First-principles data

formula; symmetry; case; functional; remark; result
ZrSiO4; I41/amd; Al on Si's site next to a vacancy of O, charge +2, spin 1/2, about C1 symmetry, nucleus: O with 2 Zr at 2.18 to 2.24 Å and 1 O at 2.45 Å, with the most spin; HSE06; -; PAW-sphere p spin population of the atom 0.725 electrons
tantalum nitride; P6̄m2; interstitial Cl (Clᵢ) diffusion, Cl kicks out a host N in its rest configuration, highest-energy saddle point for 3D diffusion, 1×N around Cl, displaced host N; r2SCAN; -; "net Bader charge of chlorine -0.52 e; V_Bader(Cl) 11.0 Å3"
amorphous-phase In₂O₃; -; O atom (bonded to 3 In at 2.03 to 2.15 Å) (the lower in coupling of 2 such), melt-quench model no. 7, without defects; LAK on r²SCAN geometries; "such values missed their lab check; a learned potential made the glass"; C_Q(¹⁷O) 3.04 MHz
a-InGaZnO (In:Ga:Zn = 3:1:1); -; "In atom (bonded to 6 O; 3.94 Å from the defect) at interstitial H (charge -1; as a hydroxyl; nearest metals Ga at 2.4 Å, Ga at 2.4 Å, In at 3.0 Å, In at 3.0 Å and Zn at 3.3 Å)"; HSE06 on r²SCAN geometries; "such values missed their lab check, which had only other elements; a learned potential made the glass; metals trap two of the electrons, and in HSE06 such forms are almost never as stable as charge +1; includes a lasting rearrangement of the glass"; ¹¹⁵In nuclear quadrupole coupling constant (C_Q) 210 MHz
loss of one H atom from adsorbed H₂O to the Ru(0001) surface, leaving OH* and H*, at a PF₃ precoverage of 2.9 per nm²; -; supercell area of 1.02 nm²; RPBE//rev-vdW-DF2; not checked against measurements; energy change of the surface reaction, each species adsorbed on its own -0.11 eV
(V_O + Cl) near the interface of amorphous SiO₂ with overlying monoclinic HfO₂(001); -; m-HfO₂ side of interface 1, defect-interface separation 0.2 Å; HSE06; "one site in one model; the defect moves or rebonds away from this site; includes a wider rearrangement of the stack; its depth differs with its charge; not checked against measurements"; "passivation reaction energy (negative if exothermic) exchanging atoms with Cl2 molecules (Fermi level at mid-gap of monoclinic HfO2) 0.13 eV; passivation reaction energy (negative if exothermic) from HCl, releasing 1/2 H2 (Fermi level at mid-gap of monoclinic HfO2) 1.10 eV"
an extra Cu atom in amorphous NbN; -; relaxed from the largest voids, mean over sites; RPBE on r²SCAN geometries; "the same calculation in r2SCAN missed its lab check; a learned potential made the glass; an estimate, as the glass settled further at some sites; the glass settled further at some sites; single hops understate the barrier to diffusion"; E_sol at the saddle point of the easiest hop, referenced to bulk Cu 2.86 eV
Ta_Hf–N_O pair at the (100) 180° domain wall in Pca2₁ HfO₂; -; tetragonal sense reversed at the wall, polar layers in step, q = 0, defect at (0, 0, 0) and (0.25, -0.25, 0.25) of the non-polar parent cell, 3-fold O, 51 Å²/defect of wall; r²SCAN+rVV10; not checked against measurements; unsigned energy difference of the defect between the two domains 0.000 eV
aluminum nitride; P6₃mc; Al-site Co at an a+c mixed threading dislocation (TMD), Burgers vector b = 1/3⟨11-23⟩, ξ ∥ [0001], glide plane (11̄00), most stable core structure found, defect spacing of 10.0 Å along the dislocation line; r2SCAN; "this method missed its lab check in Si; may not be converged with the cell's size"; "dislocation binding energy of the defect with charge -1, positive if attractive 1.38 eV; dislocation binding energy of the defect with charge +1, positive if attractive 2.30 eV; dislocation binding energy of the defect with charge 0, positive if attractive 1.82 eV; dislocation binding energy of the defect with charge -2, positive if attractive 3.14 eV"
F-passivated 2×1 Si(100) surface with each dimer atom capped by a single F; -; one impact of a neutral 5 eV F atom, normal incidence, aim point 0.1 Å from the highest-lying Si, line–atom distances 0.59 Å (F, 1.5 Å above top) and 0.10 Å (Si, at top), 0 K slab, depth = distance below the highest host atom, negative when above; r²SCAN molecular dynamics; "the total energy wasn't well conserved; one trajectory, not a mean"; "rise in potential energy 80.2 fs into the simulation -0.79 eV; rise in potential energy 101.6 fs into the simulation 0.09 eV; rise in potential energy 169.9 fs into the simulation 2.02 eV; rise in potential energy 264 fs into the simulation -0.62 eV; rise in potential energy 276.6 fs into the simulation 0.23 eV; rise in potential energy 349.1 fs into the simulation -0.98 eV"
Zn on Hf's site near the interface of amorphous HfO2 on amorphous InGaZn4O7; -; 1.0 Å into the amorphous HfO2 from interface 2, at a site bonded to 7 O; TASK; "one site in one model; shallow levels aren't counted; includes a wider rearrangement of the stack"; "stable defect charge at E_F − E_V = 0, with E_V that of a-InGaZn₄O₇ 2 e; equilibrium charge state at E_F = E_C in a-InGaZn₄O₇ -2 e"
amorphous-phase Ga₂O₃; -; Ga atom (bonded to 4 O at 1.81 to 1.86 Å), melt-quench model no. 8, without defects; LAK on r²SCAN geometries; "such values missed their lab check; a learned potential made the glass"; nuclear quadrupole coupling constant C_Q of ⁷¹Ga -14.4 MHz
amorphous In-Zn oxide (In:Zn = 1:2); -; O atom (bonded to 2 In and 2 Zn at 2.00 to 2.17 Å), defect-free, quenched sample 4; r²SCAN with semicore states; "such values missed their lab check; a learned potential made the glass"; C_Q(¹⁷O) -3.92 MHz
S-doped wurtzite ZnO (4.17% anion substitution); -; zero stress, Zn₄₈O₄₆S₂ supercell, lowest-energy unconstrained polarization switching path found for 48 formula units; PBEsol; not checked against measurements; switching barrier E_b 56.2 meV per formula unit
the gas-phase protolysis Al(CH3O)F2 + CH3OH → Al(CH3O)2F + HF; -; -; collision-limit rate theory on PW6B95-D3(BJ)//ωB97X-D3(BJ); "the same calculation in ωB97M-V missed its lab check on rates; no saddle was found, and the real rate may be far lower; the pair may be trapped as a complex"; "log10 rate constant (upper bound, cm3 molecule-1 s-1, 100 °C, high-P limit) -16.6; log10 rate constant (upper bound, cm3 molecule-1 s-1, 200 °C, high-P limit) -15.2; log10 rate constant (upper bound, cm3 molecule-1 s-1, 300 °C, high-P limit) -14.3; log10 rate constant (upper bound, cm3 molecule-1 s-1, 400 °C, high-P limit) -13.7"
an extra Zn atom in borophosphosilicate glass with three B and two P to 14 Si; -; charge +2, Fermi level at mid-gap, mean over cells' lowest sites; HSE06 on r²SCAN geometries; "not checked against measurements; the glass is a bond-switching model"; dissolution energy with respect to a free Zn atom 0.03 eV